DFT results

crystal & system & functional & remark & ionization energy [eV] \\
\hline
tungsten(IV) sulfide & nanosheet & LDA & - & 5.93 \\
SnSc2Te4 & sheet & r2SCAN & - & 5.34 \\
Bi2 Ge1 Te4 & nanosheet, uniaxially strained by +1% along a shortest lattice vector & PBE0@PBE & doubtful & 5.20 \\
platinum(IV) selenide & nanosheet & PBE & - & 5.72 \\
HfZrSiGeTe8 & sheet, +2% uniaxial strain along a shortest lattice vector & PBE & - & 4.87 \\
O4 Pb1 Sn3 & nanosheet & HSE06@PBE & doubtful & 5.90 \\
molybdenum(IV) telluride & nanosheet & RPBE & - & 4.70 \\
Zr2SnPtS8 & sheet & HSE06 & - & 6.84 \\
H2 O2 Zn1 & nanosheet & HSE06@PBE & - & 5.64 \\
Se1 Te1 W1 & nanosheet, ε$_{biax}$ = +2.4% in plane & r2SCAN+rVV10 & - & 5.14 \\
Hg2CrO4 & sheet & PBE & - & 7.60 \\
ordered Mo$_{0.5}$W$_{0.5}$Te$_2$ & nanosheet & HSE06@PBE & - & 4.89 \\
In2SeS & sheet, +4% uniaxial strain in its plane, at right angles to a shortest lattice vector, other dimensions held & PBEsol+D3 & - & 6.03 \\
cadmium diiodide & nanosheet & HSE06 & - & 7.30 \\
In1 S3 Sc1 & nanosheet & PBEsol & - & 6.54 \\
Ga1 Sb1 Se2 Te1 & nanosheet & HSE06@PBE & doubtful & 5.48 \\
Sb2 Se1 Te2 & nanosheet & r2SCAN+D3(BJ) & doubtful & 5.02 \\
aluminium trichloride & nanosheet & PBE & - & 7.96 \\
Sc2 Se1 Te2 & nanosheet, uniaxially strained in-plane by +3%, normal to a shortest lattice vector & HSE06 & - & 5.77 \\
Re1 S4 V1 & nanosheet & r2SCAN & - & 5.78 \\
Cd1 Cl4 Mn1 & nanosheet, ε$_{biax}$ = +1.2% in plane & PBEsol & - & 6.25 \\
Sn2Ge2SSe3 & sheet, +1% biaxial strain in its plane & HSEsol & doubtful & 4.62 \\
MoSeTe & sheet & r2SCAN & doubtful & 5.70 \\
lithium bromide & nanosheet & HSE06 & - & 8.18 \\